Computed values

compound, case, method, remark, result
the reaction SiCl4* → SiCl3* + Cl* on Si-terminated CoSi2(111) precovered with 9.0 Cl per nm², 1.12 nm² cell, rev-vdW-DF2, "this method missed its lab check on clean surfaces' barriers; the barrier may be too high, as the path starts above the reactants' lowest state; the saddle has no imaginary mode on a rigid slab; the surface itself rearranges; the layer rearranges into a higher form than its reference, and a lower one may exist; may include a further rebuilding of the surface; the saddle is mainly another motion than the bond's breaking", "energy of the activated complex relative to the reactant in the gas phase 2.91 eV; ETS(covered) − ETS(clean), both relative to the gas phase 2.26 eV"
hydroxylated (0001) surface of α-Al₂O₃ with a bridging OH density of 15.3 nm⁻², "O atom (in C4H10AlO4; bonded to O and Al) of the adsorbed product of the step O-AlMe(OiPr)* + O3 → O-Al(OiPr)(OOOMe)* (earlier: AlMe2(OiPr) monomer binds at O-H and loses Me as CH4), adsorbed at a surface density of 0.73 × 10¹⁴ per cm²", r2SCAN ΔSCF on r2SCAN+rVV10 geometries, not checked against measurements; the product may have lower forms, O 1s core-electron binding energy shift (ΔCEBE) relative to O bound to O in an isolated O₃ molecule -5.46 eV; initial-state component of the O 1s binding-energy shift with respect to O bonded to one other O in the free O₃ molecule -3.66 eV; ΔBE_final-state(O 1s) relative to O bonded to O in O₃(g) -1.80 eV
"GaN(101̄0) with one NH₂ on each top Ga and one H on each top N, after 4.1 NH₂ per nm² are replaced by Br", surface unit cell of 0.99 nm², rev-vdW-DF2//r2SCAN+rVV10, -, surface-modification-induced change in vacuum level relative to the electrostatic potential at the slab center 0.81 eV
aluminum nitride, "O at an interstitial site (Oᵢ), N↑ − N↓ equivalent to 1 μB at q = -1 and 0 μB at q = -2, higher-lying local minimum at q = -1", DD-r2SCAN, one charge is never the lowest (negative U); such values missed their lab check, full width at half maximum of the emission band at 0 K for electron capture at charge -1 0.76 eV; emission linewidth at 0 K for hole capture by the -2 charge state 0.44 eV